Calculated properties

HSE06 predicts that the (10-10) surface of Mg3Y2Cu (P63/mmc) (15.2 Å film) has a calculated band gap of 0.00 eV. r2SCAN predicts that the neutral point defect Zr_Sc (3-fold site) in Sc8ZrN6 (R-3) (periodic cell with 30 atoms) has a mean outward shift of the defect site's first shell of neighbours of 0.018 Å and a largest shift of a host atom of 0.032 Å. HSE06 predicts that the point defect N_O (next to 1 Mn and 2 Ti) in TiMnO4 (P21/c) (sublattice concentration 1/24) has a lattice constant a of 5.345 Å, a lattice constant b of 4.499 Å, a lattice constant c of 5.336 Å, a mean distance from the doped site to its 3 nearest neighbours of 1.971 Å and a change in volume per atom of 0.605 %. SevenNet-0 (machine-learned potential) gives the (001) surface of MnSi2 (manganese disilicide) (I4/mmm) (film thickness 11.0 Å) a surface energy of 1.37 J/m². HISS predicts that Pd3TeSe3 (Cm) has a calculated band gap of 0.00 eV. HSE06 gives Au2ZnAl2 (Pmmn) a density of states within about 0.2 eV of the Fermi level of 0.204 states/eV per atom. r²SCAN+D3(BJ) gives TaIrGe (110) (F-43m) (film thickness 12.6 Å) a surface energy of 2.95 J/m². PET-OMAD-S (machine-learned potential) predicts that the (110) surface of ZrPd2In (Fm-3m) (9.2 Å film) has a surface energy of 1.36 J/m². LDA gives Cu substituting for Zn in Rb4CdZnSn2 (C2/m) (1 in 4) (remark: doubtful: it includes the strain energy of another functional's geometry) a substitution energy of 0.92 eV. LDA gives the point defect Si_As (site 2 of 5) in In2Al8As5Sb5 (P1) (sublattice concentration 1/10) a calculated widest gap near the Fermi level of 0.415 eV and a calculated gap between filled and empty levels of 0.000 eV. LDA gives the point defect Fe_Si in ε-cobalt monosilicide (sublattice concentration 1/16) (remark: doubtful: the moment doesn't fit the electron count, so bands are partly filled on this k-mesh) a calculated gap between filled and empty levels of 0.000 eV. HSE06 gives Tl substituting for In in Ba3Pd7In2 (C2/m) (1 in 6) (remark: doubtful: it includes the strain energy of another functional's geometry) a substitution energy of 0.65 eV. rVV10 predicts that MgFeIr2 (Fm-3m) has a density of states within about 0.2 eV of the Fermi level of 0.506 states/eV per atom, a mean Fermi velocity of 4.017 10⁵ m/s, a spin polarisation near the Fermi level of 73.21 %, a shear modulus (Hill average) of 89.02 GPa, a Young's modulus (Hill average) of 230.5 GPa and an elastic constant C11 of 264.7 GPa. MACE-MPA-0 (machine-learned potential) gives the neutral point defect V_In (site 3 of 8) in ordered InP0.625As0.375 (P3m1) (48-atom cell, chemical potentials of the pure elements) a formation energy of 2.60 eV. r2SCAN gives BaRhB (101) (P4/nmm) (film thickness 10.8 Å) a work function of 3.10 eV. r²SCAN+D4 predicts that ordered K0.4Li0.6Br (010) (C2/m) (film thickness 4.2 Å) has an ionization energy of 6.89 eV.